First-principles data

With r²SCAN-D4//ωB97X-D3(BJ), we obtain for the gas-phase ion-pair formation e⁻ + Ti(GeH3)(NMe2)3 → Ti(NMe2)3⁺ + GeH3⁻ + e⁻ (remark: not checked against measurements) a thermochemical onset at 0 K of 6.37 eV.
Calculations on the gas-phase dissociative electron attachment e⁻ + TaCl4(NiPr2) → TaCl3(NiPr2)⁻ + Cl with ωB97M-V//ωB97X-D3(BJ) (remark: not checked against measurements; a ground state's spin is unsure; spin-contaminated) yield a thermochemical onset at 0 K of 2.47 eV.
With PBE0-D3(BJ)//ωB97X-D3(BJ), we obtain for the gas-phase dissociative ionization e⁻ + CoCp(vtms) → Co(vtms) + Cp⁺ + 2 e⁻ (vtms: vinyltrimethylsilane) (remark: not checked against measurements; a ground state's spin is unsure) a thermochemical onset at 0 K of 12.25 eV.
With PBE0-D3(BJ)//ωB97X-D3(BJ), we obtain for the gas-phase ion-pair formation e⁻ + Pt(OH)(dmap) → Pt(dmap)⁺ + OH⁻ + e⁻ (dmap: 1-dimethylamino-2-propoxo) (remark: not checked against measurements) a thermochemical onset at 0 K of 8.65 eV.
With r²SCAN-D4//ωB97X-D3(BJ), we obtain for the gas-phase dipolar dissociation e⁻ + ScCl₃(py) → ScCl₃⁻ + py⁺ + e⁻ (py: pyridine) (remark: not checked against measurements) a thermochemical onset at 0 K of 8.70 eV.
Calculations on the gas-phase dissociative electron attachment e⁻ + Cu(nacnac)(CNMe) → Cu(nacnac) + CNMe⁻ (as loosely held pieces) (CNMe: methyl isocyanide, nacnac: N,N'-dimethyl-2,4-pentanediiminato) with ωB97M-V//ωB97X-D3(BJ) (remark: not checked against measurements) yield a thermochemical onset at 0 K of 1.59 eV.
With r²SCAN-D4//ωB97X-D3(BJ), we obtain for the gas-phase dissociative ionization e⁻ + Mg(EtCp)F → MgF⁺ + EtCp + 2 e⁻ (remark: not checked against measurements) a thermochemical onset at 0 K of 11.17 eV.
Calculations on the gas-phase dissociative ionization e⁻ + Cr(CO)4(SMe2) → Cr(CO)4⁺ + Me2S + 2 e⁻ with PBE0-D3(BJ)//ωB97X-D3(BJ) (remark: not checked against measurements; a ground state's spin is unsure) yield a thermochemical onset at 0 K of 8.47 eV.
With PBE0-D3(BJ)//ωB97X-D3(BJ), we obtain for the gas-phase dissociative ionization e⁻ + GaCl2(hmds) → GaCl(hmds) + Cl⁺ + 2 e⁻ (hmds: bis(trimethylsilyl)amido) (remark: not checked against measurements) a thermochemical onset at 0 K of 17.24 eV.
With ωB97M-V//ωB97X-D3(BJ), we obtain for the gas-phase ion-pair formation e⁻ + LaCl2(NHtBu) → LaCl(NHtBu)⁺ + Cl⁻ + e⁻ (remark: not checked against measurements) a thermochemical onset at 0 K of 6.84 eV.
With ωB97M-V//ωB97X-D3(BJ), we obtain for the gas-phase dissociative ionization e⁻ + Co(vtms)(CO)2(NO) → Co(vtms)(CO)(NO) + CO⁺ + 2 e⁻ (vtms: vinyltrimethylsilane) (remark: not checked against measurements; spin-contaminated) a thermochemical onset at 0 K of 15.02 eV.
Calculations on the gas-phase dissociative ionization e⁻ + Nb(tBu)Cl4 → NbCl4⁺ + tBu + 2 e⁻ with PBE0-D3(BJ)//ωB97X-D3(BJ) (remark: not checked against measurements) yield a thermochemical onset at 0 K of 8.87 eV.